{"compound": "Zr2Ti4CrN7", "space_group": "I4/mmm", "system": "V substituting for Ti (site 2 of 2), 25% V", "method": "optB88-vdW", "remark": "not the ground state", "DOS within ~0.4 eV of E_F [states/eV per atom]": 0.497, "spin polarization ratio near the Fermi energy [%]": 5.67, "net spin magnetic moment per cell [μB]": 2.691, "maximum spin magnetic moment on a single atom [μB]": 2.223}
{"compound": "cubic CrIr3", "space_group": "Pm-3m, No. 221", "system": "substitutional Mn on the Ir site, substitution level 1/24", "method": "DFT-r2SCAN", "DOS within ~0.4 eV of E_F [states/eV per atom]": 0.735, "spin polarization ratio near the Fermi energy [%]": 32.01, "net spin magnetic moment per cell [μB]": 14.85, "maximum spin magnetic moment on a single atom [μB]": 3.425}
{"compound": "4Hb-TaSe2", "space_group": "P63/mmc, No. 194", "method": "rev-vdW-DF2", "DOS within ~0.4 eV of E_F [states/eV per atom]": 0.574}
{"compound": "HfZrTi2N4", "space_group": "R-3m", "system": "O substituting for N (next to 3 Hf and 3 Ti), 25% O", "method": "optB88-vdW", "DOS within ~0.4 eV of E_F [states/eV per atom]": 0.418}
{"compound": "tetragonal Mg2YGe2", "space_group": "I4/mmm, No. 139", "method": "DFT-PBEsol", "DOS within ~0.4 eV of E_F [states/eV per atom]": 0.400}
{"compound": "monoclinic CaMg3Zn8", "space_group": "Cm, No. 8", "system": "neutral Zn vacancy (site 3 of 4), supercell of 36 atoms", "method": "v2-sregTM", "DOS within ~0.4 eV of E_F [states/eV per atom]": 0.312}
{"compound": "tetragonal Pd9NiIn2", "space_group": "P4/mmm, No. 123", "system": "substitutional Cu on the Pd site (site 3 of 4), substitution level 1/18", "method": "HISS", "DOS within ~0.4 eV of E_F [states/eV per atom]": 0.347}
{"compound": "W2Ir9Pt", "space_group": "P4/mmm", "system": "neutral Pt vacancy, 48-atom cell", "method": "DFT-r2SCAN", "DOS within ~0.4 eV of E_F [states/eV per atom]": 0.624}